ruthenium (0001) surface, bare before adsorption, with 7.9 × 10¹⁴ I atoms/cm² adsorbed, reaction HI(g) → I(surface) + 1/2 H2(g), cell area 0.76 nm²
functional: r²SCAN+rVV10
remark: this method missed its lab check
mean ΔE_rxn from zero up to this coverage: -1.81 eV

initially bare Si(111), with adatoms and rest atoms (2×2), after adsorbing 2.0 HCl per nm², reaction HCl(g) → HCl(surface, split or whole), 1.53 nm² cell
functional: RPBE//r²SCAN+rVV10
remark: r2SCAN+rVV10 missed its lab check on metals; a rebuilt layer, which a real surface needn't reach
mean ΔE_rxn from zero up to this coverage: -2.47 eV
mean energy change of the reaction on going from 0.7 nm⁻² to this coverage: -2.49 eV

niobium (110) surface, bare before adsorption, with 3.3 × 10¹⁴ Br atoms/cm² adsorbed, reaction 1/2 Br2(g) → Br(surface), cell area 0.92 nm²
functional: RPBE//r²SCAN+rVV10
remark: r2SCAN+rVV10 missed its lab check
mean ΔE_rxn from zero up to this coverage: -2.76 eV
mean energy change of the reaction on going from 1.1 nm⁻² to this coverage: -2.77 eV

initially bare bixbyite Y2O3(111), after replacing 1.5 O per nm² by 2 Br each, reaction O(surface) + Br2(g) → 2 Br(surface) + 1/2 O2(g), 1.94 nm² cell
functional: HSE06//r²SCAN+rVV10
remark: not checked against measurements
mean ΔE_rxn from zero up to this coverage: -2.00 eV

initially pristine MgO (100), with 8.5 O per nm² replaced by S, reaction O(surface) + H2S(g) → S(surface) + H2O(g), cell area 1.41 nm²
functional: r²SCAN+rVV10
remark: not checked against measurements; a rebuilt layer, which a real surface needn't reach
mean ΔE_rxn from zero up to this coverage: 0.83 eV
mean energy change of the reaction on going from 5.7 nm⁻² to this coverage: 1.03 eV

initially bare rutile TiO2(110), after replacing 0.9 O per nm² by S, reaction O(surface) + 1/2 S2(g) → S(surface) + 1/2 O2(g), 1.15 nm² cell
functional: RPBE//r²SCAN+rVV10
remark: not checked against measurements; sensitive to the slab's thickness
mean ΔE_rxn from zero up to this coverage: 2.38 eV

initially clean GaAs(110) after adsorption of 8.9 F atoms per nm², reaction 1/2 F2(g) → F(surface), cell area 1.35 nm²
functional: rev-vdW-DF2//r²SCAN+rVV10
remark: r2SCAN+rVV10 missed its lab check on metals; a rebuilt layer, which a real surface needn't reach
mean ΔE_rxn from zero up to this coverage: -3.32 eV
mean energy change of the reaction on going from 5.9 nm⁻² to this coverage: -3.14 eV

silver (111) surface, bare before adsorption, with 1.2 × 10¹⁴ F atoms/cm² adsorbed, reaction F(g) → F(surface), cell area 0.86 nm²
functional: rev-vdW-DF2//r²SCAN+rVV10
remark: r2SCAN+rVV10 missed its lab check
mean ΔE_rxn from zero up to this coverage: -3.73 eV

initially bare NiSi(010), in the setting Pnma, whose b is the shortest axis, after adsorbing 10.6 N per nm², reaction NH3(g) → N(surface) + 3/2 H2(g), 1.13 nm² cell
functional: r²SCAN+rVV10
remark: not checked against measurements; a rebuilt layer, which a real surface needn't reach; the starting surface has a lower form
mean ΔE_rxn from zero up to this coverage: 0.01 eV

initially bare α-MoO3(010), after replacing 7.0 O per nm² by S, reaction O(surface) + 1/2 S2(g) → S(surface) + 1/2 O2(g), cell area 1.29 nm²
functional: RPBE//r²SCAN+rVV10
remark: not checked against measurements; the slab may be too thin
mean ΔE_rxn from zero up to this coverage: 1.68 eV

initially bare Rh(111), after adsorbing 1.3 F per nm², reaction HF(g) → F(surface) + 1/2 H2(g), 0.75 nm² cell
functional: r²SCAN+rVV10
remark: this method missed its lab check; its electronic state is in doubt; r2SCAN+rVV10's magnetism here may be an artefact
mean ΔE_rxn from zero up to this coverage: -0.05 eV

initially bare NbN(100), after replacing 2.6 N per nm² by 3 F each, reaction N(surface) + 3 HF(g) → 3 F(surface) + NH3(g), cell area 0.78 nm²
functional: rev-vdW-DF2//r²SCAN+rVV10
remark: not checked against measurements
mean ΔE_rxn from zero up to this coverage: -3.14 eV
mean energy change of the reaction on going from 1.3 nm⁻² to this coverage: -2.81 eV